Calculated properties

According to r2SCAN+rVV10, the reaction Si-O + CH3OH → Si-OCH3 + H-O of one molecule with one Si-O bond in Si2N2O (amorphous) (for one representative 1.64 Å Si–O bond, attacked Si coordinated by 1 O and 3 N, leaving O by 2 Si, Si–O–Si angle 114°) (remark: not checked against measurements; a learned potential made the glass; other bonds change too) has an insertion energy of the intact molecule from the gas phase to a site beside the bond in the empty glass of 1.48 eV.

At the rev-vdW-DF2 on r2SCAN+rVV10 geometries level, the reaction Si-Si + HBr → Si-Br + H-Si of one molecule with one Si-Si bond in hydrogenated a-SiC containing 42 atom % H (Si40C44H60 supercell) (Si–Si scission at a site chosen as representative, 2.39 Å bond, target Si bound to 1 H, 2 C and 1 Si, leaving-group Si to 2 C and 2 Si at 95°, 115° and 130° to the cleaved bond) (remark: not checked against measurements; the glass is a bond-switching model) shows an insertion energy of the intact molecule from the gas phase to a site beside the bond in the empty glass of 0.54 eV.

At the PBE0-D3(BJ) on r2SCAN+rVV10 geometries level, the reaction Se-Se + H2 → Se-H + H-Se of one molecule with one Se-Se bond in amorphous GeSe2 (at one 2.35 Å bond picked as typical, with the attacked Se bonded to 1 Se and 1 Ge, and the leaving Se to 1 Se and 1 Ge at an angle of 94° to the bond) (remark: not checked against measurements; a learned potential made the glass) shows an insertion energy of the intact molecule from the gas phase to a site beside the bond in the empty glass of -0.16 eV.